First-principles data

- ordered Ta0.25Nb0.75NiPt in Pmm2, No. 25: optB88-vdW (remark: doubtful: it includes the strain energy of another functional's geometry) mixing energy relative to NbNiPt and TaNiPt in the Pmmn structure 0.356 meV per atom